First-principles data

Formula, Symmetry, Method, Calculated band gap [eV]
Ag2CdSiTe4, Aem2, hybrid DFT (HSE06), 0.00
CCl3F3Si, C2/m, DFT-LDA, 5.92